Simulation summary

Q: What does DFT (PBEsol) give for tetragonal Co3MoPt3Ti (P-4m2) (biaxially strained by -1.5% in the (001) plane)?
A: The length of lattice vector a is 3.681 Å, the cell length c is 7.700 Å, the crystal density is 14.42 g/cc, the mean nearest-neighbour (NN) spacing is 2.600 Å, the minimum distance from Pt to its nearest neighbors is 2.596 Å and the longest Pt–neighbour distance in the first coordination sphere is 2.733 Å.